DFT-LDA gives polar o-HfO2 with 6.25% of the cations replaced by Si ((001) film at 0% biaxial strain, one quasi-random Hf30Si2O64 cell, lowest unconstrained path found for polarization reversal in 32 formula units) (remark: not checked against measurements; the path passes a structure below both polar states) a switching barrier of 20.6 meV per formula unit.
rev-vdW-DF2 gives the orthorhombic platinum silicide (0 0 1) surface (Pnma) (outer planes as cut: Pt/Si/Si/Pt at depths of 0.0/0.7/1.7/2.3 Å, axes: 5.7 × 3.6 × 6.0 Å) (remark: not checked against measurements) a surface energy of 2.10 J/m².
rev-vdW-DF2 on r²SCAN+rVV10 geometries predicts that one H2 molecule in glassy TiSi2O6 (at one cell's bottleneck, in a ring of 3 Ti, 4 Si and 7 O atoms, centred 2.05 Å from the nearest atom of the undisturbed glass, closest contact H to O 2.15 Å) (remark: not checked against measurements; a learned potential made the glass) has a barrier to permeation (highest point of the easiest path through the glass, relative to the free gas) of 0.39 eV and a barrier to diffusion (highest point of the easiest path through the glass, relative to the lowest site) of 0.52 eV.
r²SCAN-D4/SMD//B3LYP-D4 gives Ga–Sb oxidation by H2O2(aq) in GaSb modeled as the Ga(OH)2(H2O)-SbH2 cluster (3 further explicit waters, etchant at 1 mol/L, multistep oxidation) (remark: this method missed its lab check; B3LYP-D4 and ωB97M-V disagree, so the saddle may be misplaced; the metal has fewer neighbors than in many solids, so may react far more easily than its film; the metal may hold too few waters; ωB97M-V's barriers on metals are below measured ones) a Gibbs energy barrier at 25 °C (largest rise from the reactants or any minimum reached first) of 60.0 kJ/mol and a log10 of the Eyring rate per bond in s⁻¹ (25 °C, 1 mol/L of etchant) of 2.3.
r²SCAN gives an O atom (bonded to 2 In and 1 Ga; 2.65 Å from the defect) at interstitial H (charge +1; as a hydroxyl; nearest metals In at 2.5 Å, In at 2.6 Å, Zn at 2.8 Å, In at 3.1 Å and Ga at 3.3 Å) in amorphous indium gallium zinc oxide with an atomic ratio of In:Ga:Zn = 10:1:1 (remark: such values missed their lab check; a learned potential made the glass; the sign means little, as η is near 1) a quadrupole coupling C_Q of ¹⁷O of 4.79 MHz and a field-gradient asymmetry η of 0.97.
r²SCAN gives a neutral titanium vacancy defect (VTi) in cubic RuTi (Pm-3m) (rich limits set by the pure elements or spontaneous vacancies, ignoring other compounds) (remark: not checked against measurements) a formation energy (Ru-rich) of 2.16 eV and a formation energy (Ti-rich) of 3.86 eV.
r²SCAN gives a Zn atom (bonded to 4 O; to 5 O without the defect; 2.44 Å from the defect) at an O vacancy holding one H (charge +1; as H on metal; the missing O was bonded to 3 In and 1 Zn; nearest metals In at 2.1 Å, In at 2.3 Å, In at 2.4 Å, Zn at 2.4 Å and Zn at 3.0 Å) in non-crystalline InGaZnO4 (remark: not checked against measurements; a learned potential made the glass; without the cell's charged background, about 0.2 eV higher per unit of positive charge; with the core hole its sign may differ) an initial-state Zn 1s binding-energy shift (relative to its element's mean in the defect-free film) of 0.50 eV and an initial-state Zn 1s binding-energy shift (relative to the same atom without the defect) of 0.48 eV.
transition-state theory on optB88-vdW//r²SCAN+rVV10 gives the reaction MoCl5 → MoCl4* + Cl* at a full inhibitor layer of butylamine (bound by BuNH2 → C4H10N* + ½ H2; 5.9 per nm²), less one molecule per cell, on pristine Mo(110) (1.54 nm² cell, gas at 10 Pa) (remark: not checked against measurements; from a constrained structure, not a true saddle; other bonds change too; the adsorbed precursor is ionized, so this holds only at about one per cell; the rate leaves out the wait in a deeper state, so may be far too fast; the top may be a constrained point on the way into the layer; with estimated vibrations) a log10 of the net rate per site in s⁻¹, ignoring competing reactions (250 °C) of 4.0, a log10 of the net rate per site in s⁻¹, ignoring competing reactions (400 °C) of 4.1 and a log10 of the net rate per site in s⁻¹, ignoring competing reactions (550 °C) of 4.0.
GGA-PBEsol gives O diffusion along the coincidence interface of Mo(110) with Ti-terminated TiN(111) (matched at 14:13 surface cells, rotated by 0.8°, TiN strained by 0.2% and -2.7%) (remark: the same calculation in r2SCAN missed its lab check; an idealized interface) a segregation energy from its most stable site in bulk Mo (negative if bound) of -3.21 eV.
r²SCAN+rVV10 gives the reaction CF3COOH → C2O2F3* + H* on non-crystalline Al2O3 with 7.2 surface OH groups per square nanometer (1.11 nm² cell) (remark: not checked against measurements; one patch of a glass that a learned potential made; the slab has a lower form) a reaction energy (from the separated reactants to the adsorbed products, with the surface annealed) of -1.81 eV.
optB88-vdW//rev-vdW-DF2 gives the dissociation of adsorbed Ta(NH2)(HI)I2 to adsorbed Ta(NH2)I2 and HI on N-terminated ε-TaN(10-11) (remark: this method puts whole depositions too far uphill) a reaction energy (each species adsorbed separately) of -0.63 eV.
r²SCAN on r²SCAN+rVV10 geometries gives the adsorbed product of the step N-H* + MoF6 → N-MoF5* + HF on β-Si3N4(0001) (6.0 NH2/nm², 6.0 NH/nm²) (coverage 0.67 per nm²) (remark: the product may have lower forms) a shift of the vacuum level by the adsorbate (relative to the adsorbate-free surface) of 2.09 eV.
HSE06-D3(BJ)//r²SCAN+rVV10 predicts that the reaction O-H* + MoOF4 → O-MoOF3* + HF on non-crystalline HfO2 with 6.7 surface OH groups per square nanometer (1.19 nm² cell) (remark: not checked against measurements; one patch of a glass that a learned potential made) has a reaction energy (from the separated reactants to the adsorbed products) of -1.58 eV, a reaction energy (from the separated reactants to the separated products) of -0.94 eV, a reaction energy (from the separated reactants to the separated products, with the surface annealed) of -1.52 eV and a desorption energy of the gaseous product of 0.64 eV.
r²SCAN+rVV10 predicts that the reaction SiHCl3(g) → SiHCl2* + Cl* (dissociative adsorption) at the two atoms of one dimer (bare Ge and bare Ge) on otherwise H-covered Si0.5Ge0.5(001)-2×1, strained to the lattice of Si (−2.0%) (2.36 nm² cell) (remark: one random arrangement of the alloy) has a Si-Ge distance at the transition state (a bond that the reaction forms) of 2.82 Å, a Cl-Ge distance at the transition state (a bond that the reaction forms) of 2.50 Å, a Si-Cl distance at the transition state (a bond that the reaction breaks) of 2.20 Å and a lower bound on the transition state's imaginary frequency of 64 cm-1.
r²SCAN+rVV10//rev-vdW-DF2 gives RhCl(PF3) on O-precovered Rh(111) (6.0 O/nm²) (1.01 nm² cell) (remark: the same calculation in rev-vdW-DF2 missed its lab check on clean surfaces; the slab's lower magnetic state isn't used) a formation energy (against Rh(s), HCl(g), HF(g), PH3(g) and H2(g)) of -2.82 eV and a change in adsorption energy from the clean surface (positive if weaker) of 1.03 eV.
HSE06 ΔSCF on r²SCAN+rVV10 geometries predicts that a Cl atom (in Cl3Hf; bonded to Hf; Cl-Hf 2.30 Å) of the adsorbed product of the step HfCl4 → HfCl3* + Cl* on clean Ge(100)-p(2×2) surface with asymmetric dimers (coverage 0.78 per nm²) (remark: its lab check passed, but had no case like this; the product may have lower forms; less sure, as electrons probably drifted into a level that the hole pulls down) has a core-level Cl 2p3/2 binding energy (from the vacuum level of the adsorbate-free surface, calibrated to one measured line) of 204.32 eV.
r²SCAN gives interstitial nickel (Ni_{i}) diffusion in hexagonal tantalum disilicide (P6_222) a Bader charge of Ni (in the lowest state) of -2.22 e, a magnetic moment of Ni (in the lowest state) of 0.0 μB, a relaxation volume (in the lowest state) of 15.5 Å³, a shortest Ni-Si distance (in the lowest state) of 2.07 Å and a shortest Ni-Ta distance (in the lowest state) of 2.66 Å.
PBEsol ΔSCF on HSE06 geometries predicts that a Si atom (bonded to 3 N at 1.69 to 1.73 Å and 1 O at 1.76 Å; 0.2 Å into the amorphous Si3N4 from the interface) in a stack of a-Al2O3 on a-Si3N4 (remark: atoms' shifts narrowly missed their lab check; one small model of the interface; the frozen core made Si's shifts 12% too large in test molecules) has a core-level Si 2p binding-energy shift (relative to the mean line inside the amorphous Si3N4) of 0.25 eV, an initial-state part of the Si 2p shift (relative to the mean line inside the amorphous Si3N4) of 0.02 eV and a final-state (screening) part of the Si 2p shift (relative to the mean line inside the amorphous Si3N4) of 0.23 eV.
r²SCAN+rVV10 gives the reaction MoO2Cl2 → MoO2Cl2* (between the inhibitors) at a full inhibitor layer of bis(dimethylamino)dimethylsilane (bound by SiMe2(NMe2)2 → SiC6H17N2* + ½ H2; 1.9 per nm²) on pristine Ru(0001) (1.57 nm² cell) (remark: not checked against measurements; the inhibitors move aside, over an unknown barrier) a reaction energy (from the separated reactants to the adsorbed products) of -2.91 eV.
r²SCAN gives the coherent twin boundary on (111) in InAs (F-43m) (a rotation twin) (remark: not checked against measurements) a fault energy of 14.6 mJ/m² and a fault energy before relaxation of 14.9 mJ/m².
DD-PBE0 on r²SCAN geometries gives an excess Li atom in non-crystalline ZrO2 (charge +1, mean over cells) (remark: not checked against measurements; a learned potential made the glass) a barrier to migrate 10 Å from its lowest site of 2.26 eV.
rev-vdW-DF2 gives the band of the Si-F stretch of F bonded to Si (one mode per cell) on F–Si(111) (one Si–F bond per surface Si) (1.2 nm² cell) (remark: an idealized termination) a mean length of the stretching bonds of 1.623 Å.
PBEsol (partly with r²SCAN force constants) + T-matrix and Boltzmann transport gives yttrium on the silicon site (YSi) in 3C-silicon carbide (F-43m) (charge -1, no free-carrier scattering, 1e20 defects/cm³) (remark: the same calculation in r2SCAN missed its lab check on dopants that give free carriers; the defect's scattering is probably a little low; from a small supercell, whose images affect the defect strongly) a mean phonon-defect scattering rate from the force-constant change alone (2 THz) of 0.47 ns⁻¹, a mean phonon-defect scattering rate from the force-constant change alone (3 THz) of 3.0 ns⁻¹, a mean phonon-defect scattering rate from the force-constant change alone (4 THz) of 16 ns⁻¹, a mean phonon-defect scattering rate from the force-constant change alone (6 THz) of 270 ns⁻¹, a mean phonon-defect scattering rate from the force-constant change alone (8 THz) of 130 ns⁻¹ and a mean phonon-defect scattering rate from the force-constant change alone (12 THz) of 35 ns⁻¹.
ωB97X-D3(BJ) gives gaseous GeHI3 (name: triiodogermane) a zero-point energy of 0.287 eV, a lowest harmonic wavenumber of 66 cm-1 and a highest harmonic wavenumber of 2215 cm-1.